Calculated properties

r2SCAN+rVV10 shifted to the HSE06 gap predicts that monoclinic BiCdK2H in No. 11 has a theoretical onset–gap separation (E_onset − E_gap) of 0.17 eV and a 589 nm absorption coefficient due to k-conserving transitions of 16 per μm.
r2SCAN+rVV10 shifted to the HSE06 gap predicts that monoclinic Rb8I4Br3 in No. 12 has a theoretical onset–gap separation (E_onset − E_gap) of 0.21 eV, a threshold energy for direct absorption of 10 per micrometer of 0.92 eV, a 589 nm absorption coefficient due to k-conserving transitions of 6.5 per μm and a η_max of an ideal 0.5 μm thick solar cell (direct transitions only) of 9.9 %.
r2SCAN+U+rVV10 shifted to the HSE06 gap predicts that CrH2Br6 in C2/c has a theoretical onset–gap separation (E_onset − E_gap) of 0.07 eV, a threshold energy for direct absorption of 10 per micrometer of 2.54 eV, a 589 nm absorption coefficient due to k-conserving transitions of 6.0 per μm and a η_max of an ideal 0.5 μm thick solar cell (direct transitions only) of 26.5 %.
r2SCAN shifted to the HSE06 gap gives hexagonal CsF5 in No. 194 a theoretical onset–gap separation (E_onset − E_gap) of 0.62 eV.
r2SCAN+rVV10 shifted to the HSE06 gap predicts that tetragonal Ca5SbP2 in No. 140 has a theoretical onset–gap separation (E_onset − E_gap) of 0.39 eV, a threshold energy for direct absorption of 10 per micrometer of 1.45 eV and a η_max of an ideal 0.5 μm thick solar cell (direct transitions only) of 18.9 %.
r2SCAN+rVV10 shifted to the HSE06 gap predicts that triclinic TiGeSe3 in No. 2 has a theoretical onset–gap separation (E_onset − E_gap) of 0.04 eV, a threshold energy for direct absorption of 10 per micrometer of 1.52 eV, a 589 nm absorption coefficient due to k-conserving transitions of 34 per μm and a η_max of an ideal 0.5 μm thick solar cell (direct transitions only) of 31.4 %.
r2SCAN+U+rVV10 shifted to the HSE06 gap gives Mn(CO3)(O2) in P1 a theoretical onset–gap separation (E_onset − E_gap) of 0.18 eV, a threshold energy for direct absorption of 10 per micrometer of 2.41 eV, a 589 nm absorption coefficient due to k-conserving transitions of 0.00 per μm and a η_max of an ideal 0.5 μm thick solar cell (direct transitions only) of 13.9 %.
r2SCAN shifted to the HSE06 gap gives monoclinic RhAs2O6 in No. 12 a theoretical onset–gap separation (E_onset − E_gap) of 0.38 eV and a η_max of an ideal 0.5 μm thick solar cell (direct transitions only) of 6.0 %.
r2SCAN+rVV10 shifted to the HSE06 gap gives monoclinic UPb2Cl8 in No. 12 a theoretical onset–gap separation (E_onset − E_gap) of 0.16 eV and a η_max of an ideal 0.5 μm thick solar cell (direct transitions only) of 0.8 %.
r2SCAN+U+rVV10 shifted to the HSE06 gap predicts that monoclinic V2NaK3Cl9 in No. 12 has a theoretical onset–gap separation (E_onset − E_gap) of 0.00 eV, a threshold energy for direct absorption of 10 per micrometer of 0.58 eV, a 589 nm absorption coefficient due to k-conserving transitions of 0.00 per μm and a η_max of an ideal 0.5 μm thick solar cell (direct transitions only) of 5.4 %.
r2SCAN+rVV10 shifted to the HSE06 gap gives orthorhombic RhRb2S2 in No. 71 a theoretical onset–gap separation (E_onset − E_gap) of 0.07 eV.
r2SCAN shifted to the HSE06 gap predicts that tetragonal CoBa2N2 in No. 139 has a theoretical onset–gap separation (E_onset − E_gap) of 0.31 eV, a threshold energy for direct absorption of 10 per micrometer of 2.49 eV, a 589 nm absorption coefficient due to k-conserving transitions of 0.42 per μm and a η_max of an ideal 0.5 μm thick solar cell (direct transitions only) of 18.0 %.
r2SCAN+rVV10 shifted to the HSE06 gap gives orthorhombic PuMgCsTe3 in No. 63 a theoretical onset–gap separation (E_onset − E_gap) of 0.40 eV, a threshold energy for direct absorption of 10 per micrometer of 2.25 eV, a 589 nm absorption coefficient due to k-conserving transitions of 1.2 per μm and a η_max of an ideal 0.5 μm thick solar cell (direct transitions only) of 17.0 %.
r2SCAN+rVV10 shifted to the HSE06 gap gives monoclinic ScCeRb2Se4 in No. 10 a theoretical onset–gap separation (E_onset − E_gap) of 0.19 eV, a threshold energy for direct absorption of 10 per micrometer of 4.71 eV, a 589 nm absorption coefficient due to k-conserving transitions of 0.00 per μm and a η_max of an ideal 0.5 μm thick solar cell (direct transitions only) of 6.9 %.
r2SCAN+U shifted to the HSE06 gap gives Mn3SiS2F6 in C2 a theoretical onset–gap separation (E_onset − E_gap) of 0.28 eV.
r2SCAN shifted to the HSE06 gap gives monoclinic UK5O6 in No. 12 a theoretical onset–gap separation (E_onset − E_gap) of 0.14 eV.
r2SCAN+U+rVV10 shifted to the HSE06 gap gives monoclinic PdNiI4 in No. 12 a theoretical onset–gap separation (E_onset − E_gap) of 0.37 eV, a threshold energy for direct absorption of 10 per micrometer of 1.44 eV, a 589 nm absorption coefficient due to k-conserving transitions of 11 per μm and a η_max of an ideal 0.5 μm thick solar cell (direct transitions only) of 16.0 %.
r2SCAN+rVV10 shifted to the HSE06 gap predicts that triclinic PdCuCl4 in No. 2 has a theoretical onset–gap separation (E_onset − E_gap) of 0.13 eV.
r2SCAN+rVV10 shifted to the HSE06 gap gives C14H16N2O in P-1 a theoretical onset–gap separation (E_onset − E_gap) of 0.05 eV.
r2SCAN+rVV10 shifted to the HSE06 gap gives Rb4NpPu3Te8 in R-3m a theoretical onset–gap separation (E_onset − E_gap) of 0.05 eV, a threshold energy for direct absorption of 10 per micrometer of 2.13 eV, a 589 nm absorption coefficient due to k-conserving transitions of 7.9 per μm and a η_max of an ideal 0.5 μm thick solar cell (direct transitions only) of 25.2 %.
r2SCAN+U+rVV10 shifted to the HSE06 gap gives triclinic NiCu2Br8 in No. 2 a theoretical onset–gap separation (E_onset − E_gap) of 0.08 eV, a threshold energy for direct absorption of 10 per micrometer of 1.85 eV, a 589 nm absorption coefficient due to k-conserving transitions of 23 per μm and a η_max of an ideal 0.5 μm thick solar cell (direct transitions only) of 26.6 %.
r2SCAN shifted to the HSE06 gap gives Tl2NpW3O12 in R-3m a theoretical onset–gap separation (E_onset − E_gap) of 0.33 eV, a threshold energy for direct absorption of 10 per micrometer of 2.84 eV, a 589 nm absorption coefficient due to k-conserving transitions of 0.00 per μm and a η_max of an ideal 0.5 μm thick solar cell (direct transitions only) of 9.4 %.
r2SCAN shifted to the HSE06 gap gives triclinic RhRb6F12 in No. 2 a theoretical onset–gap separation (E_onset − E_gap) of 0.00 eV and a η_max of an ideal 0.5 μm thick solar cell (direct transitions only) of 7.8 %.
r2SCAN+rVV10 shifted to the HSE06 gap predicts that Te2I2Br2 in P1 has a theoretical onset–gap separation (E_onset − E_gap) of 0.18 eV and a 589 nm absorption coefficient due to k-conserving transitions of 14 per μm.
r2SCAN shifted to the HSE06 gap gives monoclinic VInSe3 in No. 11 a theoretical onset–gap separation (E_onset − E_gap) of 0.11 eV, a threshold energy for direct absorption of 10 per micrometer of 1.76 eV, a 589 nm absorption coefficient due to k-conserving transitions of 19 per μm and a η_max of an ideal 0.5 μm thick solar cell (direct transitions only) of 25.1 %.
r2SCAN+U shifted to the HSE06 gap predicts that monoclinic WIn2KF8 in No. 12 has a theoretical onset–gap separation (E_onset − E_gap) of 0.08 eV, a threshold energy for direct absorption of 10 per micrometer of 1.09 eV, a 589 nm absorption coefficient due to k-conserving transitions of 5.2 per μm and a η_max of an ideal 0.5 μm thick solar cell (direct transitions only) of 26.8 %.
r2SCAN shifted to the HSE06 gap predicts that monoclinic V2RuBaO8 in No. 12 has a theoretical onset–gap separation (E_onset − E_gap) of 0.17 eV, a threshold energy for direct absorption of 10 per micrometer of 1.70 eV, a 589 nm absorption coefficient due to k-conserving transitions of 16 per μm and a η_max of an ideal 0.5 μm thick solar cell (direct transitions only) of 20.7 %.
r2SCAN+rVV10 shifted to the HSE06 gap gives triclinic TaCsSiS5 in No. 2 a theoretical onset–gap separation (E_onset − E_gap) of 0.07 eV and a 589 nm absorption coefficient due to k-conserving transitions of 14 per μm.
r2SCAN+rVV10 shifted to the HSE06 gap gives Rb3Ce3HfS8 in R-3m a theoretical onset–gap separation (E_onset − E_gap) of 0.16 eV and a η_max of an ideal 0.5 μm thick solar cell (direct transitions only) of 5.9 %.
r2SCAN shifted to the HSE06 gap predicts that triclinic Rb4CmF10 in No. 2 has a theoretical onset–gap separation (E_onset − E_gap) of 0.02 eV, a threshold energy for direct absorption of 10 per micrometer of 1.80 eV, a 589 nm absorption coefficient due to k-conserving transitions of 5.1 per μm and a η_max of an ideal 0.5 μm thick solar cell (direct transitions only) of 24.9 %.
r2SCAN+rVV10 shifted to the HSE06 gap gives monoclinic Ba3NS in No. 15 a theoretical onset–gap separation (E_onset − E_gap) of 0.19 eV, a threshold energy for direct absorption of 10 per micrometer of 1.28 eV, a 589 nm absorption coefficient due to k-conserving transitions of 19 per μm and a η_max of an ideal 0.5 μm thick solar cell (direct transitions only) of 1.8 %.
r2SCAN shifted to the HSE06 gap predicts that triclinic Hg3KRb2F12 in No. 2 has a theoretical onset–gap separation (E_onset − E_gap) of 0.46 eV, a threshold energy for direct absorption of 10 per micrometer of 2.02 eV, a 589 nm absorption coefficient due to k-conserving transitions of 15 per μm and a η_max of an ideal 0.5 μm thick solar cell (direct transitions only) of 12.4 %.